According to optPBE-vdW, a neutral zinc-on-tellurium antisite (site 2 of 5) in monoclinic Zn6SeTe5 (space group No. 6) (24-atom cell) has a calculated highest occupied to lowest unoccupied eigenvalue gap of 0.000 eV.

At the HSE06 level, a substitutional lead impurity at the tin site in orthorhombic Cu2CdSnS2Se2 (space group No. 42) (1 in 4) shows a calculated highest occupied to lowest unoccupied eigenvalue gap of 0.639 eV.

At the r2SCAN+D3(BJ) level, a substitutional selenium impurity at the iodine site in monoclinic BaTeI (space group No. 12) (1 in 10) shows a calculated highest occupied to lowest unoccupied eigenvalue gap of 0.000 eV.

At the PBE0 level, Mo substituting for Al (next to 3 C) in Al6C3N2 (space group R-3m) (1 in 18) shows a calculated highest occupied to lowest unoccupied eigenvalue gap of 0.000 eV and a max. atomic spin moment m_s of 1.331 μB.

At the PBEsol level, monoclinic Sn3Ge13 (space group No. 8) shows a calculated highest occupied to lowest unoccupied eigenvalue gap of 0.000 eV.

According to r²SCAN, In2AsSb (space group P1) has a calculated highest occupied to lowest unoccupied eigenvalue gap of 0.000 eV.

According to Hartree-Fock, a substitutional lithium impurity at the magnesium site in orthorhombic MgPd3O6 (space group No. 65) (1 in 4) has a calculated highest occupied to lowest unoccupied eigenvalue gap of 0.000 eV.

At the HSE06 level, a neutral vacant boron site in monoclinic RaCuB2O5 (space group No. 5) (27-atom cell) shows a calculated highest occupied to lowest unoccupied eigenvalue gap of 1.956 eV, a net spin magnetic moment per cell of 4 μB and a max. atomic spin moment m_s of 0.794 μB.

At the TM level, a substitutional rhodium impurity at the aluminum site in D019 Ti3Al (1 in 6) shows a calculated highest occupied to lowest unoccupied eigenvalue gap of 0.000 eV.

At the DD-r2SCANH level, a substitutional zinc impurity at the aluminum site in tetragonal GaAl2P2Sb (space group No. 119) (1 in 10) shows a calculated highest occupied to lowest unoccupied eigenvalue gap of 0.000 eV.

According to PBEsol, a neutral Si vacancy (next to 4 Ge) in Si4CGe3 (space group Pmm2) (32-atom cell) has a calculated highest occupied to lowest unoccupied eigenvalue gap of 0.000 eV.

According to r²SCAN, Se substituting for Te (site 7 of 7) in MgHg6Te7 (space group Cm) (1 in 21) has a calculated highest occupied to lowest unoccupied eigenvalue gap of 0.000 eV.